{"compound": "unsupported (001) nanosheet comprising 6 cationic layers of m-HfO₂ (P21/c)", "system": "2×1, no adsorbates, 2 Sm_Hf + 1 V_O / 53 Å², dopants in the outermost cation layer", "method": "r2SCAN on r2SCAN+rVV10 geometries", "remark": "not checked against measurements; includes a lasting rearrangement of the host", "Sm solution energy with bixbyite Sm₂O₃ as source and monoclinic HfO₂ as sink [eV per Sm]": -0.438, "doping-induced change in the vacuum level difference (dopant-side surface minus opposite surface) [eV]": -1.39}